Calculated properties

At the PBEsol level, ordered Rb2K0.5Na0.5AuO (space group P4/mmm) shows a hole effective mass (harmonic mean over directions) of 1.447 m_e.